[r2SCAN+DMFT at 600 K with no U on the anions, paramagnetic, from the conductivity under 0.5 eV] Sc2Ti2N3 [C2/m, No. 12]: plasma energy from the DMFT conductivity integrated up to 0.5 eV = 3.38 eV
[r2SCAN+rVV10] ZrSnTe4 [Cmc21]: lattice thermal conductivity κ_a at room temperature from r2SCAN BTE calculations = 5.97 W/m-K, phonon thermal conductivity along b at room temperature from r²SCAN Boltzmann transport calculations = 0.83 W/m-K, phonon mean free path at which the normalized cumulative κ_L reaches 0.5 (BTE with r2SCAN, T = 300 K) = 45.7 nm, four-phonon contribution to the total scattering rate of heat-carrying phonons at room temperature (BTE, r2SCAN) = 5.0 %, highest directional κ_L at room temperature (r2SCAN+vdW) = 6.0 W/m-K